First-principles data

r2SCAN predicts that BaPbSi2O6 (Cmcm) has a vibrational free energy (50 K) of 77 meV/atom, a vibrational free energy (100 K) of 74 meV/atom, a vibrational free energy (200 K) of 62 meV/atom, a vibrational free energy (298 K) of 43 meV/atom, a vibrational free energy (600 K) of -51 meV/atom and a vibrational free energy (1000 K) of -227 meV/atom.

r2SCAN+rVV10 gives GdSI (Pmmn) a vibrational free energy (50 K) of 24 meV/atom, a vibrational free energy (100 K) of 17 meV/atom, a vibrational free energy (200 K) of -10 meV/atom, a vibrational free energy (298 K) of -48 meV/atom, a vibrational free energy (600 K) of -208 meV/atom and a vibrational free energy (1000 K) of -480 meV/atom.

r2SCAN gives Fe<sub>3</sub>Al<sub>2</sub>B<sub>2</sub> (Cmmm) a vibrational free energy (50 K) of 68 meV/atom, a vibrational free energy (100 K) of 67 meV/atom, a vibrational free energy (200 K) of 60 meV/atom, a vibrational free energy (298 K) of 45 meV/atom, a vibrational free energy (600 K) of -35 meV/atom and a vibrational free energy (1000 K) of -197 meV/atom.

r2SCAN+U predicts that nickel manganite (Imma) has a vibrational free energy (50 K) of 68 meV/atom, a vibrational free energy (100 K) of 67 meV/atom, a vibrational free energy (200 K) of 60 meV/atom, a vibrational free energy (298 K) of 46 meV/atom, a vibrational free energy (600 K) of -32 meV/atom and a vibrational free energy (1000 K) of -192 meV/atom.